Computed values

C$_{10}$H$_{6}$As$_{4}$S$_{4}$ in No. 69 by HSE06+D3(BJ) -> volume 16 Å^3/atom